- ZnTe:Sb (F-43m, [Sb] = 1.1×10²¹ cm⁻³, 6.25% of the Te sublattice), periodic impurity array (q = 0), undoped r2SCAN+rVV10 latt. params., w/o SOC: HSE06 on r2SCAN geometries (remark: not checked against measurements) Ω_cell × rms hole–dopant matrix element Mkk′ for k and k′ 0.73 Å⁻¹ apart at 0.23 eV from the band edge 160 eV Å³